Simulation summary

According to DFT (PBEsol), a substitutional manganese dopant in hexagonal close-packed ruthenium (remark: this method missed its lab check) has a ΔE^f (σ ∥ [100], ε = +1%) of 26 meV.